First-principles data

Compound  Space group  Theory  E<sub>form</sub> [eV atom⁻¹]
rhombohedral PdPbF<sub>6</sub>  R-3m, No. 166  r2SCAN+rVV10  -1.97
tetragonal Cu<sub>3</sub>YSr<sub>3</sub>O<sub>8</sub>  I4mm, No. 107  r²SCAN  -2.17